Simulation summary

1. W$_2$IrPt (I4/mmm): MACE-MPA-0 (machine-learned potential) average volume per atom 15 Å³/atom
2. NbRuSi (P-6m2): HSE06 (remark: without LO-TO splitting) ω$_{max}$(Γ) 368 cm⁻¹
3. ordered Sn$_{0.5}$Ge$_{0.5}$Se$_{0.5}$Te$_{0.5}$ (R3m), ε$_{biax}$ = +1.5% in the (0001) plane: HSE06 computed energy gap 0.7 eV
4. Zn3C (R-3m): r²SCAN DOS near E$_F$ (about ±0.2 eV) 0.313 states/eV per atom, mean Fermi velocity ⟨v$_F$⟩ 8.403 10⁵ m/s, orientationally averaged unscreened plasma frequency 7.174 eV, basal-plane Drude plasma energy ħω_p 7.622 eV, free-carrier plasma energy in the c direction 6.181 eV, direction-averaged ρλ 9.389 10⁻¹⁶ Ω m²
5. A15 Cr$_3$Ge: r²SCAN average volume per atom 12 Å³/atom
6. half-Heusler ZrCoAs, ε$_{biax}$ = -2.4% in the (001) plane: SCAN0 computed minimum direct band gap 3.762 eV, total energy per atom referenced to zero strain 22.95 meV per atom, average of the two in-plane principal stresses (tension taken as positive) -9.771 GPa
7. TaNbMoRh (F-43m): r²SCAN lattice parameter along the a axis 6.382 Å, crystallographic density D$_x$ 12.08 g/cc, ⟨d$_{NN}$⟩ 2.764 Å
8. LaCu3 (R-3m), on the lattice of SrCu3: r²SCAN ⟨d$_{NN}$⟩ 2.612 Å, La-site bond length averaged over the 14 nearest neighbours 3.352 Å
9. NaSrZnBi (Imm2): HSE06 computed energy gap 0.4 eV
10. Ni$_2$AuZn (Cmmm): r²SCAN lattice parameter along the a axis 5.443 Å, b 6.667 Å, c-axis length 2.839 Å, crystallographic density D$_x$ 12.24 g/cc, ⟨d$_{NN}$⟩ 2.578 Å
11. Nb$_2$Cr$_3$Mo (R-3m), ε$_{biax}$ = -1% in the (0001) plane: HSE06 DOS near E$_F$ (about ±0.2 eV) 0.556 states/eV per atom, total energy per atom referenced to zero strain 2.952 meV per atom, average of the two in-plane principal stresses (tension taken as positive) -3.596 GPa
12. Sc$_2$Se$_2$Te (Immm), external pressure of 2 GPa: HSE06 computed minimum direct band gap 2.042 eV